Calculated properties

| Crystal | Space group | System | Functional | Remark | Result | measured |
|---|---|---|---|---|---|---|
| ScMoGeH | I4/mmm | - | PBEsol | - | formation energy per atom -0.5 eV per atom | - |
| SnF3 | R-3, no. 148 | - | r²SCAN | with a line 88% as strong at 153 cm⁻¹ | position of the strongest Raman peak between 120 and 400 cm⁻¹ 239 cm⁻¹ | - |
| NaLi2PdAg2 | P4/mmm | - | phonons alone in r2SCAN, at 300 K | - | electron MFP at 300 K from r²SCAN 24.0 nm | - |
| Sn4Co4Pa3Th | C2, no. 5 | spin-unpolarized | r²SCAN | - | formation energy per atom -0.4 eV per atom | - |
| GaNH3I3 | R3, no. 146 | - | HSE06 with spin-orbit coupling | - | fraction of the CBM spin texture along a single axis (HSE06) 50 %; spin splitting at the bottom of the conduction band with the HSE06 hybrid functional 0.000 meV; Eg (HSE06+SOC) 3.27 eV; fraction of the valence-band-edge spin texture along a single axis (HSE06) 49 %; spin splitting at the top of the valence band with the HSE06 hybrid functional 75 meV; Rashba parameter at the conduction band minimum (HSE06) 0.07 eV Å | - |
| Ga2PtBa4 | P-3m1, no. 164 | - | r²SCAN | - | formation energy per atom -0.6 eV per atom | - |
| Cd5S4Br2 | P-4m2 | - | HSE06+D3 | - | computed band-gap energy 2.5 eV | - |
| ScI3Cl2 | C2/c, no. 15 | - | r2SCAN+rVV10 | - | formation energy per atom -1.4 eV per atom | - |
| Cu2PdNiSr4 | Pmma, no. 51 | - | r²SCAN | - | calculated density 4.28 g/cm^3; formation energy with respect to competing phases 19 meV atom⁻¹; energy of cohesion 3.16 eV per atom; density of states at the Fermi energy 0.70 per eV per atom | - |
| alpha-Cu2BaSe2 | - | - | r2SCAN+rVV10 | - | formation energy per atom -1.1 eV per atom | - |
| Fe2ThB6 | Immm, no. 71 | spin-unpolarized | r²SCAN | - | bulk modulus 257 GPa | - |
| GaKSi | P6_3/mmc, no. 194 | - | evGW0 from r2SCAN | - | minimum direct band gap (evGW0) 1.02 eV | - |
| Zr3Po3I2Cl12 | P2, no. 3 | - | rev-vdW-DF2 | - | formation energy per atom -1.5 eV per atom | - |
| ZnRuLi2 | Pmmm, no. 47 | - | r²SCAN | - | atomic volume 13 Å3/atom | - |
| Cs2PoO3 | P2_1/c, no. 14 | - | r²SCAN | - | formation energy per atom -1.4 eV per atom | - |
| GaSbCl | P-3m1, no. 164 | - | r2SCAN+rVV10, averaged at 300 K | - | average hole effective mass 0.49 mₑ | - |
| IrRbSeS | P3m1, no. 156 | - | HSE06 | - | computed band-gap energy 2.2 eV | - |
| B2P2O7F2 | C2, no. 5 | - | r²SCAN | - | formation energy per atom -2.5 eV per atom | - |
| HfScN2 | R-3m, no. 166 | anion: N | r²SCAN | - | energy change on hydrolysis to give NH3 -1.69 eV per H₂O | - |
| Be2PdLi | Fm-3m, no. 225 | - | linear response in PBEsol | - | electron-phonon interaction constant λ 0.62 | - |
| BiSF | Pnma, no. 62 | - | r2SCAN+rVV10 | - | calculated density 7.71 g/cm^3; formation energy with respect to competing phases 3 meV atom⁻¹; energy of cohesion 3.61 eV per atom | - |
| CsTaO3 | Pm-3m | - | r²SCAN | - | calculated density 8.65 g/cm^3; energy of cohesion 6.02 eV per atom | - |
| NaNH2 | Fddd, no. 70 | - | r2SCAN+D3 | - | formation energy per atom -0.4 eV per atom | formation enthalpy = -28.4 kcal/mol (298 K) |
| Mo6ScS8 | R-3, no. 148 | - | r2SCAN+rVV10 | - | atomic volume 17 Å3/atom | - |